1. monoclinic hafnium(IV) oxide (space group P21/c), defect pair of W incorporated on the Hf sublattice and Sc incorporated on the Hf sublattice, charge -1, spin 1, about C1 symmetry, nucleus: Sc with 7 O at 2.07 to 2.35 Å, part of the defect, 3.25 Å from the atom with the most spin: PBEsol on HSE06 geometries net spin within the atom's Voronoi cell 0.006 electrons